DFT results

## the gas-phase dissociative ionization e⁻ + ZnCl(OSiH3) → ZnCl⁺ + SiH3O + 2 e⁻
B2GP-PLYP-D3(BJ)//ωB97X-D3(BJ) results
remark: not checked against measurements
thermochemical threshold energy at 0 K: 13.36 eV

## gas-phase ion-pair formation e⁻ + WO2Et2 → WO2Et⁻ (rearranged) + C2H5⁺ + e⁻
ωB97M-V//ωB97X-D3(BJ) results
remark: not checked against measurements
thermochemical threshold energy at 0 K: 8.10 eV

## dissociative ionization of gaseous Au(C2H4) to Au + C2H4⁺ + 2 e⁻ by electron impact
B2GP-PLYP-D3(BJ)//ωB97X-D3(BJ) results
remark: not checked against measurements
thermochemical threshold energy at 0 K: 10.83 eV

## the gas-phase dissociative ionization e⁻ + SnMe3F → SnMe3⁺ + F + 2 e⁻
PBE0-D3(BJ)//ωB97X-D3(BJ) results
remark: not checked against measurements
thermochemical threshold energy at 0 K: 11.48 eV

## gas-phase dissociative electron attachment e⁻ + HfMeCl → HfMe + Cl⁻
B2GP-PLYP-D3(BJ)//ωB97X-D3(BJ) results
remark: not checked against measurements
thermochemical threshold energy at 0 K: 1.70 eV

## non-resonant production of the Ba⁺/O⁻ ion pair by electron impact on gaseous BaO
CCSD(T)//ωB97X-D3(BJ) results
remark: not checked against measurements
thermochemical threshold energy at 0 K: 9.35 eV

## gas-phase dissociative ionization e⁻ + SbMe2 → SbMe⁺ + CH3 + 2 e⁻
PBE0-D3(BJ)//ωB97X-D3(BJ) results
remark: not checked against measurements
thermochemical threshold energy at 0 K: 10.23 eV

## the gas-phase dissociative ionization e⁻ + InMe(dmae) → InMe + dmae⁺ (rearranged) + 2 e⁻, dmae: 2-dimethylaminoethoxo
r2SCAN-D4//ωB97X-D3(BJ) results
remark: not checked against measurements
thermochemical threshold energy at 0 K: 7.48 eV

## gas-phase ion-pair formation e⁻ + InBr3(NCMe) → InBr2(NCMe)⁺ + Br⁻ + e⁻, NCMe: acetonitrile
PBE0-D3(BJ)//ωB97X-D3(BJ) results
remark: not checked against measurements
thermochemical threshold energy at 0 K: 6.62 eV

## gas-phase electron-impact dissociative ionization e + SnH3(NCO) → SnH3⁺ + NCO + 2e
PBE0-D3(BJ)//ωB97X-D3(BJ) results
remark: not checked against measurements
thermochemical threshold energy at 0 K: 11.46 eV

## electron-impact ion-pair formation from gas-phase SiI4 giving SiI3⁺ and I⁻
ωB97M-V//ωB97X-D3(BJ) results
remark: not checked against measurements
thermochemical threshold energy at 0 K: 7.07 eV

## gas-phase dissociative electron attachment e⁻ + EtC≡CEt → CH3CH2CCCH2⁻ + CH3, parent molecule: 3-hexyne
ωB97M-V//ωB97X-D3(BJ) results
remark: not checked against measurements
thermochemical threshold energy at 0 K: 2.53 eV

## gas-phase dissociative electron attachment e⁻ + AlH2(NHtBu) → AlH(NHtBu)⁻ + H
r2SCAN-D4//ωB97X-D3(BJ) results
remark: not checked against measurements
thermochemical threshold energy at 0 K: 2.57 eV

## process e⁻ + Rh(CO)(NH3) → Rh(CO)⁻ + NH3 (DEA, gas phase)
CCSD(T)//ωB97X-D3(BJ) results
remark: not checked against measurements
thermochemical threshold energy at 0 K: -0.03 eV

## gas-phase negative ion formation via e⁻ + RhH(CO) → Rh(CO)⁻ + H
CCSD(T)//ωB97X-D3(BJ) results
remark: not checked against measurements; some of this molecule's thresholds have a large triples correction
thermochemical threshold energy at 0 K: 1.42 eV

## gas-phase dissociative electron attachment e⁻ + Sn(vinyl)4 → Sn(vinyl)3⁻ + C2H3
r2SCAN-D4//ωB97X-D3(BJ) results
remark: not checked against measurements
thermochemical threshold energy at 0 K: 1.01 eV